First-principles data

We ran one-shot HSE06 on r2SCAN+rVV10 orbitals and geometries on an unsupported (101) nanosheet comprising 8 cationic layers of orthorhombic Pca21-HfO2 (c-axis polarization, per 36 Å² cell: 2 extra F⁻ on the positive side, 2 F in place of O on the negative side) (remark: not checked against measurements; includes the effect of the field from its faces' net charge; the bare film is only metastable; it may have no barrier to the lower form; only metastable) and found that its per-pair energy of placing charges on the bare film's surfaces by reaction with HF and elimination of H2O (negative means energetically favourable) is -2.661 eV.